Calculated properties

Sn4Cu (No. 68) | PET-OMAD-S (machine-learned potential) | bulk elastic modulus: 56 GPa
Ca6TiO8 (Fm-3m), N substituting for O (5-fold site), 6.25% N | vdW-DF-C09 | M_tot per cell: 1 μ_B
Cd2BaLi2Si2 (No. 12) | PET-OMat-S (machine-learned potential) | atomic volume: 22.6 Å³ per atom
L12 ScAl3 (Pm-3m) | r2SCAN | DOS near EF (about ±0.4 eV): 0.298 states/eV per atom
Ru2Mg2P (No. 12), neutral interstitial hydrogen atom (H(i)), 30-atom supercell, referenced to the pure elements | MACE-MPA-0 (machine-learned potential) | ΔEf: 0.07 eV
Zn6S5Te (100) surface (No. 5), 17.4 Å thick layer | PBEsol | surface energy per unit area: 0.51 J m⁻²
CuLaCa2 (110) surface (No. 99), 10.2 Å thick layer | HSE06 | electron work function: 2.87 eV
TiRh3 (Pm-3m), Cu substituting for Rh, 8.33% Cu | r2SCAN+SOC | DOS near EF (about ±0.4 eV): 0.795 states/eV per atom
ZnNi3Ca2Si4 (No. 21), substitutional palladium impurity at the nickel site (PdNi) (4-fold site), on 1 of 9 sublattice sites | r2SCAN | substitution energy: -0.66 eV
AgYLa2 (No. 12), neutral silver self-interstitial (Ag(i)), simulation box of 32 atoms | HSE06 | DOS near EF (about ±0.4 eV): 0.927 states/eV per atom
AlGaTi (001) surface (No. 141), 6.0 Å thick layer | HSE06 | DOS near EF (about ±0.2 eV): 0.387 states/eV per atom
Au2Ta3 (No. 139), neutral vacancy on the gold sublattice (VAu), supercell of 25 atoms, under tantalum-rich conditions | r2SCAN | ΔEf: 1.40 eV